## GaNaPo2 (I4/mcm, no. 140)
r2SCAN+rVV10 results
cell volume per atom: 30.5 Å3/atom

## potassium iron plutonium sulfide (KFePuS3) (P21/m, no. 11)
r2SCAN+rVV10 results
cell volume per atom: 25.4 Å3/atom

## Nb-Ni-Zn compound NbNi4Zn (F-43m, no. 216)
DFT (r2SCAN) results
cell volume per atom: 12.1 Å3/atom

## potassium yttrium zirconium selenide (K2Y2ZrSe6) (C2/m, no. 12)
r2SCAN+rVV10 results
cell volume per atom: 29.7 Å3/atom

## Na4BiInO6 (C2)
DFT (r2SCAN) results
cell volume per atom: 12.6 Å3/atom

## Nb3Co3N (Fd-3m)
DFT (r2SCAN) results
cell volume per atom: 12.9 Å3/atom

## potassium barium plutonium oxide (K2BaPu3O12) (P-1, no. 2)
DFT (r2SCAN) results
cell volume per atom: 17.5 Å3/atom

## beryllium chromium sulfide (BeCr2S4) (Fd-3m, no. 227)
DFT (r2SCAN) results
cell volume per atom: 16.2 Å3/atom

## magnesium manganese boride (MgMn2B6) (Immm, no. 71)
DFT (r2SCAN) results
cell volume per atom: 8.9 Å3/atom

## Sc2Ru5Si3 (P4/mbm)
DFT (r2SCAN) results
cell volume per atom: 14.5 Å3/atom

## C17H16N4S (P-1, no. 2)
r2SCAN+rVV10 results
cell volume per atom: 9.6 Å3/atom

## Mg-Ru-Al compound Mg2RuAl3 (P63/mmc, no. 194)
DFT (r2SCAN) results
cell volume per atom: 16.7 Å3/atom

## Zr-Mn-Ag compound Zr2MnAg (P4/mmm, no. 123)
DFT (r2SCAN) results
cell volume per atom: 19.4 Å3/atom

## AlTlPo2 (I4/mcm, no. 140)
r2SCAN+rVV10 results
cell volume per atom: 32.8 Å3/atom

## tetragonal KH2AsO4
DFT (r2SCAN) results
cell volume per atom: 12.8 Å3/atom

## CrAu2 (C2/m)
DFT (r2SCAN) results
cell volume per atom: 16.7 Å3/atom